crystal  case  theory  remark  smallest-magnitude principal value of the ²⁷Al hyperfine tensor [MHz]  aluminum-27 A-tensor principal value ranked second by magnitude [MHz]  principal ²⁷Al hyperfine coupling of largest magnitude [MHz]
AlN  substitutional magnesium on the aluminum site complexed with substitutional silicon on the aluminum site, charge +1, spin 1/2, about C1 symmetry, nucleus: Al with 4 N at 1.89 to 1.90 Å, 2.87 Å from the atom with the most spin  HSE06  rough, as it's sensitive to the k-mesh; the isotropic part lacks core polarization  8.35  8.35  9.66